Simulation summary

Crystal	Space group	Case	Functional	Remark	Calculated VBM–CBM gap [eV]	observed
Ga2AlP2As	P3m1, no. 156	-	HSE06@PBE	-	1.97	-
CaCdSi2O6	C2/c	-	HSE06@PBE	-	5.52	-
BaHfO2(11-20)	R3m, no. 160	5.6 Å thick layer	DFT (PBE)	doubtful: the gap is so narrow that the bands may be crossed or inverted	0.12	-
2H-MoTe2	P63/mmc	sheet, 1 layer	rev-vdW-DF2	-	1.11	MoTe2 (P63/mmc): optical gap 1.1 eV (monolayer, direct)